Si dangling bond (back-bonded to one Ge, one O and one Si) with added F near the interface between HfO<sub>2</sub>/SiO<sub>2</sub> and Si<sub>0.5</sub>Ge<sub>0.5</sub>(001) strained to the Si lattice, 0.4 Å into Si<sub>0.5</sub>Ge<sub>0.5</sub> from interface 4, bottom Si<sub>0.5</sub>Ge<sub>0.5</sub> (001) face / SiO<sub>2</sub> by HSE (remark: one site in one model; the site was built around H, so may be tight; a lower structure may be missing; not checked against measurements) => binding energy (positive if bound) relative to interstitial F 6.6 Å into the Si0.5Ge0.5 (Fermi level at the VBM of Si0.5Ge0.5) 3.35 eV, binding energy (positive if bound) relative to interstitial F 6.6 Å into the Si0.5Ge0.5 (Fermi level at mid-gap of Si0.5Ge0.5) 3.65 eV, binding energy (positive if bound) relative to interstitial F 6.6 Å into the Si0.5Ge0.5 (Fermi level at the CBM of Si0.5Ge0.5) 3.06 eV